Q: What does r2SCAN meta-GGA give for IrMn2S4 in #91?
A: The formation energy is -0.8 eV/atom.

Task: estimate the r2SCAN meta-GGA result for PaMn2Tl3S6 in #12.
Answer: formation energy -1.1 eV/atom

Task: estimate the r2SCAN meta-GGA result for Hf6CO in #163.
Answer: formation energy -1.0 eV/atom

Task: estimate the r²SCAN+rVV10 result for InPbSeI in #160.
Answer: formation energy -0.5 eV/atom

Q: What does r2SCAN meta-GGA give for YDyN2 in #123?
A: The formation energy is -2.0 eV/atom.

Task: estimate the r2SCAN meta-GGA result for IrZrMg2 in #216.
Answer: formation energy -0.4 eV/atom

Task: estimate the r2SCAN meta-GGA result for Mn2WV3 in #123.
Answer: formation energy -0.1 eV/atom

Q: What does r2SCAN meta-GGA give for MnCr7 in #166?
A: The formation energy is 0.0 eV/atom.

Q: What does r2SCAN meta-GGA give for BaYB2O6 in #148?
A: The formation energy is -2.9 eV/atom.

Q: What does r2SCAN meta-GGA give for La2Au3SnGe4 in P-4m2?
A: The formation energy is -0.5 eV/atom.

Q: What does r²SCAN+rVV10 give for TiY3Rb3Se8 in #166?
A: The formation energy is -1.9 eV/atom.

Task: estimate the r2SCAN meta-GGA result for AlZn6Cu2 in #12.
Answer: formation energy 0.0 eV/atom

Q: What does r2SCAN meta-GGA give for InIrCe in #189?
A: The formation energy is -0.8 eV/atom.

Task: estimate the r2SCAN meta-GGA result for PbBa4F10 in #139.
Answer: formation energy -3.9 eV/atom

Q: What does r²SCAN+rVV10 give for Ce2PbRb2S6 in #12?
A: The formation energy is -1.7 eV/atom.

Q: What does r2SCAN meta-GGA give for Mo6V3Ta2 in #12?
A: The formation energy is -0.1 eV/atom.

Task: estimate the r2SCAN meta-GGA result for Ga3AgLa2 in #69.
Answer: formation energy -0.7 eV/atom

Task: estimate the r²SCAN+rVV10 result for LaLiNa2Cl6 in #146.
Answer: formation energy -2.4 eV/atom

Task: estimate the r2SCAN meta-GGA result for BaCaGa in P4/nmm.
Answer: formation energy -0.3 eV/atom

Q: What does r²SCAN+rVV10 give for C17H12Cl2N2O2Pb in #2?
A: The formation energy is -0.2 eV/atom.

Task: estimate the r²SCAN+rVV10 result for Bi2Ba3 in #167.
Answer: formation energy -1.1 eV/atom

Task: estimate the r2SCAN meta-GGA result for LaIr2Ga9 in P6/mmm.
Answer: formation energy -0.4 eV/atom

Q: What does r2SCAN meta-GGA give for SnAuSr in #187?
A: The formation energy is -0.8 eV/atom.

Task: estimate the r2SCAN meta-GGA result for Eu2CuS2O12H4 in #14.
Answer: formation energy -1.8 eV/atom